First-principles data

crystal, case, method, remark, result
amorphous InGaZnO4 (cooled at 3 K/ps), "O atom (bonded to 1 In, 2 Ga and 1 Zn; to 2 Ga and 1 Zn without the defect; 3.97 Å from the defect) at interstitial H (charge -1; as a hydroxyl; nearest metals Ga at 2.3 Å, Zn at 2.5 Å, Zn at 2.6 Å, In at 3.0 Å and Zn at 3.1 Å)", DFT (r2SCAN), "such values missed their lab check; a learned potential made the glass; it may ionize in a larger cell; metals trap two of the electrons, and in HSE06 such forms are almost never as stable as charge +1", C_Q (e²qQ/h) of ¹⁷O -2.93 MHz; ηQ 0.32
amorphous In-Ga-Zn oxide (In:Ga:Zn = 2:2:1), "O atom (bonded to 3 Ga; 3.77 Å from the defect) at interstitial H (charge -1; as H on metal; nearest metals Zn at 1.6 Å, In at 1.9 Å, In at 3.0 Å, Zn at 3.3 Å and Zn at 3.3 Å)", HSE06 on r²SCAN geometries, such values missed their lab check; a learned potential made the glass; usually not the lowest form at this charge; includes a lasting rearrangement of the glass, C_Q (e²qQ/h) of ¹⁷O 5.06 MHz
amorphous Ga2O3, "O atom (bonded to 3 Ga at 1.87 to 1.92 Å), quenched structure 3, no defects", DFT (r2SCAN), such values missed their lab check; a learned potential made the glass, C_Q (e²qQ/h) of ¹⁷O 4.28 MHz; ηQ 0.50
a-Ga-Zn-O (cation ratio Ga:Zn = 5:1), "O atom (bonded to 3 Ga at 1.86 to 1.92 Å) (the 3rd highest in coupling of 3 such), quenched structure 2, no defects", HSE06 on r²SCAN geometries, such values missed their lab check; a learned potential made the glass, C_Q (e²qQ/h) of ¹⁷O 5.18 MHz
"amorphous multicomponent oxide with In, Ga and Zn cations in a mole ratio of 3:1:2", "O atom (bonded to 2 Ga and 2 Zn; 3.14 Å from the defect) at an O vacancy holding two H (charge +2; as one H on metal and a hydroxyl; the missing O was bonded to 2 In and 1 Ga; nearest metals In at 2.1 Å, In at 2.4 Å, Ga at 2.4 Å, Ga at 3.2 Å and Zn at 3.5 Å)", HSE06 on r²SCAN geometries, such values missed their lab check; a learned potential made the glass, C_Q (e²qQ/h) of ¹⁷O -3.18 MHz
a-In-Ga-O (cation ratio In:Ga = 2:1), "O atom (bonded to 2 In and 2 Ga at 1.86 to 2.49 Å), quenched structure 1, no defects", HSE06 on r²SCAN geometries, "such values missed their lab check; a learned potential made the glass; the sign means little, as η is near 1", C_Q (e²qQ/h) of ¹⁷O 4.26 MHz
"amorphous multicomponent oxide with In, Ga and Zn cations in a mole ratio of 1:2:1", "O atom (bonded to 3 Ga at 1.87 to 1.96 Å), quenched structure 1, no defects", HSE06 on r²SCAN geometries, such values missed their lab check; a learned potential made the glass, C_Q (e²qQ/h) of ¹⁷O 4.48 MHz
a-In-Ga-O (cation ratio In:Ga = 1:5), "O atom (bonded to 2 In and 2 Ga; 2.47 Å from the defect) at interstitial H (charge -1; as H on metal; nearest metals Ga at 1.6 Å, Ga at 2.0 Å, Ga at 2.4 Å, In at 3.1 Å and Ga at 3.2 Å)", HSE06 on r²SCAN geometries, such values missed their lab check; a learned potential made the glass; usually not the lowest form at this charge, C_Q (e²qQ/h) of ¹⁷O -3.00 MHz
"amorphous multicomponent oxide with In, Ga and Zn cations in a mole ratio of 1:1:4", "O atom (of a hydroxyl; neighbours Ga at 1.88 Å (which has 4 O), Zn at 2.05 Å (5 O), Zn at 2.24 Å (5 O); H at 1.010 Å; 1.01 Å from the defect) at interstitial H (charge +1; as a hydroxyl; nearest metals Zn at 2.3 Å, Ga at 2.4 Å, Ga at 2.7 Å, Zn at 2.8 Å and Zn at 3.2 Å)", DFT (r2SCAN), "such values missed their lab check; a learned potential made the glass; includes a lasting rearrangement of the glass; the sign means little, as η is near 1", C_Q (e²qQ/h) of ¹⁷O -4.49 MHz; ηQ 0.90
"amorphous multicomponent oxide with In, Ga and Zn cations in a mole ratio of 2:1:1", "O atom (bonded to 2 In, 1 Ga and 1 Zn; 3.19 Å from the defect) at an O vacancy holding one H (charge +1; as H on metal; the missing O was bonded to 1 In, 1 Ga and 2 Zn; nearest metals In at 1.9 Å, Zn at 2.0 Å, Zn at 2.1 Å, Ga at 2.2 Å and Ga at 3.6 Å)", DFT (r2SCAN), "such values missed their lab check; a learned potential made the glass; the sign means little, as η is near 1", C_Q (e²qQ/h) of ¹⁷O 1.15 MHz; ηQ 0.90
"amorphous multicomponent oxide with In, Ga and Zn cations in a mole ratio of 1:3:2", "O atom (bonded to 2 In, 1 Ga and 1 Zn; 2.72 Å from the defect) at an O vacancy holding one H (charge -1; as H on metal; the missing O was bonded to 2 In and 1 Ga; nearest metals In at 1.4 Å, In at 1.8 Å, Ga at 2.3 Å, Zn at 3.4 Å and Zn at 3.4 Å)", HSE06 on r²SCAN geometries, "such values missed their lab check; a learned potential made the glass; metals trap two of the electrons, and in HSE06 such forms are almost never as stable as charge +1", C_Q (e²qQ/h) of ¹⁷O -2.91 MHz
a-In-Ga-O (cation ratio In:Ga = 1:2), "O atom (bonded to 1 In and 2 Ga; 3.08 Å from the defect) at an O vacancy (charge +2; the missing O was bonded to 1 In and 2 Ga; nearest metals Ga at 1.7 Å, Ga at 1.9 Å, In at 2.2 Å, In at 3.2 Å and Ga at 3.5 Å)", LAK on r²SCAN geometries, such values missed their lab check; a learned potential made the glass, C_Q (e²qQ/h) of ¹⁷O 4.74 MHz
"amorphous multicomponent oxide with In, Ga and Zn cations in a mole ratio of 4:2:3", "O atom (bonded to 4 In; 3.80 Å from the defect) at an O vacancy holding one H (charge -1; as H on metal; the missing O was bonded to 3 In and 1 Zn; nearest metals In at 1.9 Å, In at 2.2 Å, In at 2.2 Å, In at 2.4 Å and Zn at 2.9 Å)", DFT (r2SCAN), "such values missed their lab check; a learned potential made the glass; it may ionize in a larger cell; metals trap two of the electrons, and in HSE06 such forms are almost never as stable as charge +1", C_Q (e²qQ/h) of ¹⁷O 1.76 MHz; ηQ 0.36
"amorphous multicomponent oxide with In, Ga and Zn cations in a mole ratio of 2:1:2", "O atom (bonded to 2 In and 1 Zn at 1.99 to 2.08 Å), quenched structure 3, no defects", HSE06 on r²SCAN geometries, such values missed their lab check; a learned potential made the glass, C_Q (e²qQ/h) of ¹⁷O 4.86 MHz
a-In-Ga-O (cation ratio In:Ga = 1:1), "O atom (bonded to 2 In and 2 Ga at 1.96 to 2.31 Å), quenched structure 2, no defects", LAK on r²SCAN geometries, such values missed their lab check; a learned potential made the glass, C_Q (e²qQ/h) of ¹⁷O -0.63 MHz
"amorphous multicomponent oxide with In, Ga and Zn cations in a mole ratio of 1:1:2", "O atom (bonded to 1 In, 1 Ga and 2 Zn at 1.82 to 2.54 Å), quenched structure 6, no defects", DFT (r2SCAN), "such values missed their lab check; a learned potential made the glass; the sign means little, as η is near 1", C_Q (e²qQ/h) of ¹⁷O -2.88 MHz; ηQ 0.93
"amorphous multicomponent oxide with In, Ga and Zn cations in a mole ratio of 1:3:6", "O atom (bonded to 1 In, 1 Ga and 2 Zn; 2.88 Å from the defect) at interstitial H (charge +1; as a hydroxyl; nearest metals Zn at 2.5 Å, In at 2.5 Å, Zn at 2.8 Å, In at 2.8 Å and Zn at 2.8 Å)", DFT (r2SCAN), such values missed their lab check; a learned potential made the glass, C_Q (e²qQ/h) of ¹⁷O -1.97 MHz; ηQ 0.34
"amorphous multicomponent oxide with In, Ga and Zn cations in a mole ratio of 2:3:1", "O atom (bonded to 3 In; 3.07 Å from the defect) at an O vacancy holding one H (charge -1; as H on metal; the missing O was bonded to 1 In and 2 Ga; nearest metals Ga at 1.6 Å, Ga at 2.2 Å, In at 2.5 Å, Ga at 2.7 Å and Ga at 3.5 Å)", HSE06 on r²SCAN geometries, "such values missed their lab check; a learned potential made the glass; it may ionize in a larger cell; metals trap two of the electrons, and in HSE06 such forms are almost never as stable as charge +1", C_Q (e²qQ/h) of ¹⁷O 3.13 MHz